{"compound": "isolated neutral Mn–Pt atom pair", "system": "lowest potential curve found, separated-atom asymptote set to zero", "method": "scalar-relativistic LDA", "remark": "not checked against measurements; lacks spin-orbit coupling, which matters here", "interaction energy (1.6 Å apart) [eV]": 2.927, "interaction energy (1.8 Å apart) [eV]": -2.578, "interaction energy (2 Å apart) [eV]": -4.424}
{"compound": "isolated neutral Na–V atom pair", "system": "lowest potential curve found, separated-atom asymptote set to zero", "method": "scalar-relativistic ωB97M-V", "remark": "not checked against measurements", "interaction energy (0.15 Å apart) [eV]": 8955.9, "interaction energy (0.2 Å apart) [eV]": 5118.0, "interaction energy (0.25 Å apart) [eV]": 3200.9, "interaction energy (0.3 Å apart) [eV]": 2159.6, "interaction energy (0.35 Å apart) [eV]": 1534.1, "interaction energy (0.4 Å apart) [eV]": 1080.6}
{"compound": "an isolated pair of neutral Si and Pt atoms", "system": "lowest electronic state found, relative to the separate atoms", "method": "scalar-relativistic Hartree-Fock", "remark": "not checked against measurements; lacks spin-orbit coupling, which matters here", "interaction energy (1.5 Å apart) [eV]": 9.230, "interaction energy (1.6 Å apart) [eV]": 4.422, "interaction energy (1.8 Å apart) [eV]": -0.308, "interaction energy (2 Å apart) [eV]": -1.639}
{"compound": "an isolated pair of neutral B and Y atoms", "system": "lowest electronic state found, relative to the separate atoms", "method": "scalar-relativistic ωB97M-V", "remark": "not checked against measurements", "interaction energy (0.125 Å apart) [eV]": 9166.6, "interaction energy (0.15 Å apart) [eV]": 6615.8, "interaction energy (0.2 Å apart) [eV]": 3839.2, "interaction energy (0.25 Å apart) [eV]": 2487.2, "interaction energy (0.3 Å apart) [eV]": 1704.4, "interaction energy (0.35 Å apart) [eV]": 1184.6}
{"compound": "an isolated pair of neutral Si and Ti atoms", "system": "lowest electronic state found, relative to the separate atoms", "method": "scalar-relativistic CCSD(T)", "remark": "not checked against measurements; less sure, as one determinant describes the pair poorly", "interaction energy (0.9 Å apart) [eV]": 113.6}
{"compound": "isolated neutral V–Ba atom pair", "system": "lowest potential curve found, separated-atom asymptote set to zero", "method": "scalar-relativistic Hartree-Fock", "remark": "not checked against measurements", "interaction energy (0.7 Å apart) [eV]": 650.7, "interaction energy (0.8 Å apart) [eV]": 414.1, "interaction energy (0.9 Å apart) [eV]": 273.4, "interaction energy (1 Å apart) [eV]": 179.3, "interaction energy (1.1 Å apart) [eV]": 118.4, "interaction energy (1.2 Å apart) [eV]": 80.57}
{"compound": "isolated neutral Cr–Zn atom pair", "system": "lowest potential curve found, separated-atom asymptote set to zero", "method": "scalar-relativistic LDA", "remark": "not checked against measurements", "interaction energy (1.2 Å apart) [eV]": 35.18, "interaction energy (1.3 Å apart) [eV]": 23.09, "interaction energy (1.4 Å apart) [eV]": 15.25, "interaction energy (1.5 Å apart) [eV]": 10.05, "interaction energy (1.6 Å apart) [eV]": 6.472, "interaction energy (1.8 Å apart) [eV]": 2.387}
{"compound": "isolated neutral As–Sn atom pair", "system": "lowest potential curve found, separated-atom asymptote set to zero", "method": "scalar-relativistic ωB97M-V", "remark": "not checked against measurements", "interaction energy (0.3 Å apart) [eV]": 9941.5, "interaction energy (0.35 Å apart) [eV]": 6710.5, "interaction energy (0.4 Å apart) [eV]": 4748.6, "interaction energy (0.45 Å apart) [eV]": 3351.7, "interaction energy (0.5 Å apart) [eV]": 2399.8, "interaction energy (0.6 Å apart) [eV]": 1336.9}
{"compound": "an isolated pair of neutral Ga and Cd atoms", "system": "lowest electronic state found, relative to the separate atoms", "method": "scalar-relativistic r2SCAN", "remark": "not checked against measurements", "interaction energy (2.2 Å apart) [eV]": 0.414, "interaction energy (2.4 Å apart) [eV]": -0.181, "interaction energy (2.6 Å apart) [eV]": -0.394}
{"compound": "isolated neutral V–I atom pair", "system": "lowest potential curve found, separated-atom asymptote set to zero", "method": "scalar-relativistic MP2", "remark": "not checked against measurements; less sure, as one determinant describes the pair poorly", "interaction energy (2.2 Å apart) [eV]": -2.101}
{"compound": "isolated neutral O–Kr atom pair", "system": "lowest potential curve found, separated-atom asymptote set to zero", "method": "scalar-relativistic r2SCAN", "remark": "not checked against measurements", "interaction energy (0.15 Å apart) [eV]": 9611.1, "interaction energy (0.2 Å apart) [eV]": 5568.0, "interaction energy (0.25 Å apart) [eV]": 3593.0, "interaction energy (0.3 Å apart) [eV]": 2383.3, "interaction energy (0.35 Å apart) [eV]": 1625.1, "interaction energy (0.4 Å apart) [eV]": 1141.8}
{"compound": "isolated neutral Ba–Ir atom pair", "system": "lowest potential curve found, separated-atom asymptote set to zero", "method": "scalar-relativistic ωB97M-V", "remark": "not checked against measurements", "interaction energy (0.9 Å apart) [eV]": 533.3, "interaction energy (1 Å apart) [eV]": 331.8, "interaction energy (1.1 Å apart) [eV]": 206.4}
{"compound": "isolated neutral Ne–Sr atom pair", "system": "lowest potential curve found, separated-atom asymptote set to zero", "method": "scalar-relativistic PBE0", "remark": "not checked against measurements", "interaction energy (0.2 Å apart) [eV]": 7316.1, "interaction energy (0.25 Å apart) [eV]": 4607.9, "interaction energy (0.3 Å apart) [eV]": 3021.6, "interaction energy (0.35 Å apart) [eV]": 2058.5, "interaction energy (0.4 Å apart) [eV]": 1455.9, "interaction energy (0.45 Å apart) [eV]": 1065.9}
{"compound": "isolated neutral Kr–Tl atom pair", "system": "lowest potential curve found, separated-atom asymptote set to zero", "method": "scalar-relativistic Hartree-Fock", "remark": "not checked against measurements", "interaction energy (0.35 Å apart) [eV]": 9970.8, "interaction energy (0.4 Å apart) [eV]": 6892.7, "interaction energy (0.45 Å apart) [eV]": 4861.0, "interaction energy (0.5 Å apart) [eV]": 3460.3, "interaction energy (0.6 Å apart) [eV]": 1873.6, "interaction energy (0.7 Å apart) [eV]": 1100.5}
{"compound": "an isolated pair of neutral Hg and Pb atoms", "system": "lowest electronic state found, relative to the separate atoms", "method": "scalar-relativistic r2SCAN", "remark": "not checked against measurements", "interaction energy (1 Å apart) [eV]": 416.0, "interaction energy (1.1 Å apart) [eV]": 268.8}
{"compound": "isolated neutral Be–Cu atom pair", "system": "lowest potential curve found, separated-atom asymptote set to zero", "method": "scalar-relativistic CCSD(T)", "remark": "not checked against measurements", "interaction energy (0.1 Å apart) [eV]": 8266.1, "interaction energy (0.125 Å apart) [eV]": 5764.4, "interaction energy (0.15 Å apart) [eV]": 4200.4, "interaction energy (0.2 Å apart) [eV]": 2401.8, "interaction energy (0.25 Å apart) [eV]": 1471.3, "interaction energy (0.3 Å apart) [eV]": 956.1}
{"compound": "isolated neutral Cs–Pt atom pair", "system": "lowest potential curve found, separated-atom asymptote set to zero", "method": "scalar-relativistic PBE0", "remark": "not checked against measurements", "interaction energy (0.9 Å apart) [eV]": 548.6, "interaction energy (1 Å apart) [eV]": 344.3, "interaction energy (1.1 Å apart) [eV]": 216.7}
{"compound": "isolated neutral Xe–W atom pair", "system": "lowest potential curve found, separated-atom asymptote set to zero", "method": "scalar-relativistic ωB97M-V", "remark": "not checked against measurements; lacks spin-orbit coupling, which matters here", "interaction energy (3.25 Å apart) [eV]": 0.049}
{"compound": "an isolated pair of neutral S and Xe atoms", "system": "lowest electronic state found, relative to the separate atoms", "method": "scalar-relativistic r2SCAN", "remark": "not checked against measurements", "interaction energy (3.25 Å apart) [eV]": -0.003}
{"compound": "isolated neutral Kr–I atom pair", "system": "lowest potential curve found, separated-atom asymptote set to zero", "method": "scalar-relativistic ωB97M-V", "remark": "not checked against measurements", "interaction energy (2.2 Å apart) [eV]": 4.130, "interaction energy (2.4 Å apart) [eV]": 2.058, "interaction energy (2.6 Å apart) [eV]": 0.983, "interaction energy (2.8 Å apart) [eV]": 0.439, "interaction energy (3 Å apart) [eV]": 0.170, "interaction energy (3.25 Å apart) [eV]": 0.024}
{"compound": "isolated neutral Si–Ir atom pair", "system": "lowest potential curve found, separated-atom asymptote set to zero", "method": "scalar-relativistic Hartree-Fock", "remark": "not checked against measurements; lacks spin-orbit coupling, which matters here", "interaction energy (0.9 Å apart) [eV]": 192.4, "interaction energy (1 Å apart) [eV]": 121.1, "interaction energy (1.1 Å apart) [eV]": 75.39, "interaction energy (1.2 Å apart) [eV]": 47.03, "interaction energy (1.3 Å apart) [eV]": 29.05, "interaction energy (1.4 Å apart) [eV]": 17.53}
{"compound": "isolated neutral Rb–I atom pair", "system": "lowest potential curve found, separated-atom asymptote set to zero", "method": "scalar-relativistic LDA", "remark": "not checked against measurements", "interaction energy (0.7 Å apart) [eV]": 982.9, "interaction energy (0.8 Å apart) [eV]": 597.4, "interaction energy (0.9 Å apart) [eV]": 378.5, "interaction energy (1 Å apart) [eV]": 250.9, "interaction energy (1.1 Å apart) [eV]": 171.8, "interaction energy (1.2 Å apart) [eV]": 119.8}
{"compound": "isolated neutral Pd–Au atom pair", "system": "lowest potential curve found, separated-atom asymptote set to zero", "method": "scalar-relativistic PBE0", "remark": "not checked against measurements", "interaction energy (0.9 Å apart) [eV]": 448.3, "interaction energy (1 Å apart) [eV]": 279.6, "interaction energy (1.1 Å apart) [eV]": 178.5, "interaction energy (1.2 Å apart) [eV]": 115.3, "interaction energy (1.3 Å apart) [eV]": 75.06, "interaction energy (1.4 Å apart) [eV]": 48.09}
{"compound": "an isolated pair of neutral Be and Sc atoms", "system": "lowest electronic state found, relative to the separate atoms", "method": "scalar-relativistic CCSD(T)", "remark": "not checked against measurements; less sure, as one determinant describes the pair poorly", "interaction energy (1.3 Å apart) [eV]": 8.187, "interaction energy (1.8 Å apart) [eV]": 2.363, "interaction energy (2.2 Å apart) [eV]": 0.527}
{"compound": "isolated neutral Br–Tl atom pair", "system": "lowest potential curve found, separated-atom asymptote set to zero", "method": "scalar-relativistic PBE0", "remark": "not checked against measurements", "interaction energy (0.35 Å apart) [eV]": 9696.1, "interaction energy (0.4 Å apart) [eV]": 6699.0, "interaction energy (0.45 Å apart) [eV]": 4726.3, "interaction energy (0.5 Å apart) [eV]": 3364.5, "interaction energy (0.6 Å apart) [eV]": 1806.8, "interaction energy (0.7 Å apart) [eV]": 1051.5}
{"compound": "isolated neutral C–Pt atom pair", "system": "lowest potential curve found, separated-atom asymptote set to zero", "method": "scalar-relativistic r2SCAN", "remark": "not checked against measurements", "interaction energy (0.5 Å apart) [eV]": 722.9, "interaction energy (0.6 Å apart) [eV]": 403.6, "interaction energy (0.7 Å apart) [eV]": 226.6}
{"compound": "isolated neutral F–Cd atom pair", "system": "lowest potential curve found, separated-atom asymptote set to zero", "method": "scalar-relativistic CCSD(T)", "remark": "not checked against measurements", "interaction energy (1.1 Å apart) [eV]": 41.67, "interaction energy (1.2 Å apart) [eV]": 24.68, "interaction energy (1.3 Å apart) [eV]": 13.78, "interaction energy (1.4 Å apart) [eV]": 6.919, "interaction energy (1.5 Å apart) [eV]": 2.693, "interaction energy (1.6 Å apart) [eV]": 0.167}
{"compound": "isolated neutral Cr–Sn atom pair", "system": "lowest potential curve found, separated-atom asymptote set to zero", "method": "scalar-relativistic r2SCAN", "remark": "not checked against measurements", "interaction energy (2.2 Å apart) [eV]": -0.420, "interaction energy (2.4 Å apart) [eV]": -1.071}
{"compound": "isolated neutral Rb–Hf atom pair", "system": "lowest potential curve found, separated-atom asymptote set to zero", "method": "scalar-relativistic r2SCAN", "remark": "not checked against measurements", "interaction energy (0.8 Å apart) [eV]": 553.7, "interaction energy (0.9 Å apart) [eV]": 345.6, "interaction energy (1 Å apart) [eV]": 221.2}
{"compound": "isolated neutral Ar–Co atom pair", "system": "lowest potential curve found, separated-atom asymptote set to zero", "method": "scalar-relativistic CCSD(T)", "remark": "not checked against measurements", "interaction energy (0.6 Å apart) [eV]": 524.2, "interaction energy (0.7 Å apart) [eV]": 286.3, "interaction energy (0.8 Å apart) [eV]": 164.6, "interaction energy (0.9 Å apart) [eV]": 101.0, "interaction energy (1 Å apart) [eV]": 65.57, "interaction energy (1.1 Å apart) [eV]": 43.18}
{"compound": "isolated neutral Ar–Te atom pair", "system": "lowest potential curve found, separated-atom asymptote set to zero", "method": "scalar-relativistic LDA", "remark": "not checked against measurements", "interaction energy (1.2 Å apart) [eV]": 77.54, "interaction energy (1.3 Å apart) [eV]": 52.36, "interaction energy (1.4 Å apart) [eV]": 35.02, "interaction energy (1.5 Å apart) [eV]": 23.25, "interaction energy (1.6 Å apart) [eV]": 15.35, "interaction energy (1.8 Å apart) [eV]": 6.589}
{"compound": "an isolated pair of neutral Cl and V atoms", "system": "lowest electronic state found, relative to the separate atoms", "method": "scalar-relativistic LDA", "remark": "not checked against measurements", "interaction energy (1.1 Å apart) [eV]": 42.72, "interaction energy (1.2 Å apart) [eV]": 26.52, "interaction energy (1.3 Å apart) [eV]": 15.58, "interaction energy (1.4 Å apart) [eV]": 8.242, "interaction energy (1.5 Å apart) [eV]": 3.320, "interaction energy (1.6 Å apart) [eV]": 0.085}